Computed values

CO$_{2}$ (space group P4$_{2}$/mnm), at 2 GPa / MVS / electron effective mass m* 0.72 mₑ
Mg$_{2}$Al$_{2}$CdS$_{6}$ (space group C2/m) / BEEF-vdW / electron effective mass m* 0.39 mₑ
BaLaPSe (space group R3m) / PBEsol / electron effective mass m* 0.34 mₑ
PtSnSe$_{3}$ (space group C2/m), +5.4% shear strain between [100] and [010] / r2SCAN+rVV10 / electron effective mass m* 0.33 mₑ
C$_{8}$H$_{7}$NS$_{2}$ (space group P2$_{1}$) / HISS (remark: doubtful) / electron effective mass m* 3.72 mₑ
C$_{2}$HgN$_{2}$Se$_{2}$ (space group C2/m), at 0.5 GPa / rev-vdW-DF2 / electron effective mass m* 0.69 mₑ
InAlSb2 (space group R3m), -2% biaxial strain in the (0001) plane / PBEsol (remark: doubtful) / electron effective mass m* 0.04 mₑ
MgGa$_{2}$GeO$_{6}$ (space group R3), on the lattice of MgGa2SnO6 / rSCAN / electron effective mass m* 0.26 mₑ
Hf$_{2}$PtSe$_{6}$ (space group R$\bar{3}$) / rMS-RPBEl / electron effective mass m* 0.89 mₑ
orthorhombic PbZrO$_{3}$ / HSE06 / electron effective mass m* 0.37 mₑ
TiSOCl$_{6}$ (space group P$\bar{1}$), at 1 GPa / rev-vdW-DF2 / electron effective mass m* 2.17 mₑ
C$_{10}$H$_{7}$F$_{2}$N$_{3}$O (space group P$\bar{1}$), at 1 GPa / r2SCAN+D3(BJ) (remark: doubtful) / electron effective mass m* 8.91 mₑ
C$_{2}$H$_{6}$S$_{2}$ (space group P2$_{1}$2$_{1}$2$_{1}$), +1.5% shear strain between [100] and [010] / r2SCAN+D3(BJ)-ATM / electron effective mass m* 1.39 mₑ
BaSiOSe$_{2}$ (space group P2$_{1}$2$_{1}$2$_{1}$) / r2SCAN / electron effective mass m* 0.64 mₑ
Ba$_{2}$SrTi$_{3}$O$_{9}$ (space group Cm) / optB88-vdW / electron effective mass m* 0.82 mₑ
CSe$_{2}$ (space group P4$_{2}$/mnm) / r2SCAN-L / electron effective mass m* 1.40 mₑ
Rb3K2LiSb2 (space group R-3m) / r2SCAN / electron effective mass m* 0.18 mₑ
ordered In$_{0.4}$Al$_{0.6}$As$_{0.2}$P$_{0.8}$ (space group R3m), +1.6% biaxial strain in the (0001) plane / HSE06 / electron effective mass m* 0.35 mₑ
CdH$_{2}$ (space group Pbcn) / WC / electron effective mass m* 0.24 mₑ
CdTe (space group R-3m) / mTASK / electron effective mass m* 0.19 mₑ; vs measured: CdTe (zincblende, F-43m): electron mass 0.1 m_e
ordered Mg$_{0.75}$Hg$_{0.25}$Te$_{0.25}$Se$_{0.75}$ (space group Ima2) / PBEsol+D3(BJ) / electron effective mass m* 0.13 mₑ
hexagonal ZnTe (space group P6$_{3}$mc), -3% biaxial strain in the (11-20) plane / PBEsol+D3 / electron effective mass m* 0.18 mₑ; vs measured: unstrained ZnTe (F-43m): electron mass 0.12 m_e (average weighted mass)
KLaSn$_{2}$O$_{6}$ (space group P4/mmm), -1.2% uniaxial strain along [100] / SCAN / electron effective mass m* 0.24 mₑ
C4H5I3O3 (space group P-1), at 6 GPa / PBEsol+D3(BJ) / electron effective mass m* 0.79 mₑ